Simulation summary

[hybrid DFT (HSE06)] CaPdAgSi₂, (100) slab, about 10 Å thick, with copper in place of the outermost silver: density of states within about 0.2 eV of the Fermi level = 0.402 states/eV per atom
[DFT-LDA] V₁₁Mo [Immm, orthorhombic], (001) facet, 6.3 Å thin film: density of states within about 0.2 eV of the Fermi level = 1.608 states/eV per atom
[r²SCAN+rVV10] Ti₄RuFe₃ [P4/mmm, tetragonal], (110) facet, 8.4 Å thin film: density of states within about 0.2 eV of the Fermi level = 0.761 states/eV per atom
[hybrid DFT (HSE06)] TiPd2Sn, (110) film, about 9 Å thick, with Pt for the outermost Pd: density of states within about 0.2 eV of the Fermi level = 0.481 states/eV per atom
[DFT (PBEsol)] Ag₄Cu₅ [P1̄, triclinic], (001) facet, 5.8 Å thin film (remark: doubtful): density of states within about 0.2 eV of the Fermi level = 0.298 states/eV per atom
[vdW-DF-cx] La₅As₄S [I4/mmm, tetragonal]: density of states within about 0.2 eV of the Fermi level = 0.238 states/eV per atom
[mBEEF] Sc₂ZnAl [P4/mmm, tetragonal], (110) facet, 4.7 Å thin film: density of states within about 0.2 eV of the Fermi level = 1.280 states/eV per atom
[DFT (PBEsol)] L21 ScPt₂In: density of states within about 0.2 eV of the Fermi level = 0.450 states/eV per atom, mean Fermi velocity = 7.494 10⁵ m/s
[r²SCAN+rVV10] RhIn4 [P4/mmm], (001) surface, 12.0 Å film (remark: doubtful): density of states within about 0.2 eV of the Fermi level = 0.441 states/eV per atom
[DFT-LDA] MoGeSi [P4/mmm]: density of states within about 0.2 eV of the Fermi level = 0.153 states/eV per atom
[rVV10] SrLa₄Pt₄, (100) slab, thickness: approx. 10 Å, indexing: ordered cell: density of states within about 0.2 eV of the Fermi level = 0.631 states/eV per atom
[DFT (r2SCAN)] Zr₂CoGe₂ [C2/m, monoclinic], (010) facet, 5.9 Å thin film: density of states within about 0.2 eV of the Fermi level = 0.970 states/eV per atom
[hybrid DFT (HSE06)] Ta3Nb4Rh, (110) film, about 9 Å thick, with Zr for the outermost Nb: density of states within about 0.2 eV of the Fermi level = 0.935 states/eV per atom
[DFT (r2SCAN)] SrMg₆La₅ [Immm, orthorhombic], (001) facet, 8.4 Å thin film (remark: doubtful): density of states within about 0.2 eV of the Fermi level = 1.343 states/eV per atom
[DFT (PBEsol)] TaAlB [Cmcm], (001) surface, 7.7 Å film: density of states within about 0.2 eV of the Fermi level = 0.369 states/eV per atom
[HISS] MnPt₂Ni₉, (0001) slab, thickness ≈ 12 Å, indexed as {111} in the underlying cubic cell, Fe substituted for the outermost Ni: density of states within about 0.2 eV of the Fermi level = 0.172 states/eV per atom, spin polarisation near the Fermi level = 1.56 %, largest spin moment on one atom = 4.098 μB
[BLYP] V3Ni2 [I4/mmm]: density of states within about 0.2 eV of the Fermi level = 0.945 states/eV per atom
[DFT-LDA] SrCaPtAl [R3m, rhombohedral], (112̄0) facet, 6.5 Å thin film (remark: doubtful): density of states within about 0.2 eV of the Fermi level = 0.839 states/eV per atom
[r²SCAN-L] Sr₂Zn₃ [Cmce, orthorhombic]: density of states within about 0.2 eV of the Fermi level = 0.628 states/eV per atom
[hybrid DFT (HSE06)] MnSn [P6/mmm, hexagonal], (101̄1) facet, 10.6 Å thin film: density of states within about 0.2 eV of the Fermi level = 0.359 states/eV per atom, spin polarisation near the Fermi level = -4.65 %, largest spin moment on one atom = 4.282 μB
[hybrid DFT (HSE06)] MnAl6Si2 [P-62m], (10-10) surface, 5.9 Å film: density of states within about 0.2 eV of the Fermi level = 0.266 states/eV per atom, largest spin moment on one atom = 2.607 μB
[optB88-vdW] BaSrZn₂Sn₂ [P3̄m1, trigonal]: density of states within about 0.2 eV of the Fermi level = 0.254 states/eV per atom
[hybrid DFT (HSE06)] RhPtGe [F-43m], (110) surface, 4.1 Å film: density of states within about 0.2 eV of the Fermi level = 0.607 states/eV per atom
[r²SCAN+SOC] BaCuSn [C2/m, monoclinic], (110) facet, 8.3 Å thin film: density of states within about 0.2 eV of the Fermi level = 0.683 states/eV per atom